PbIBr, isolated sheet by r2SCAN+rVV10 (remark: doubtful: the cell and its end members may not have kept one structure) → mixing energy relative to isostructural PbI2 and PbBr2 sheets 2.497 meV atom⁻¹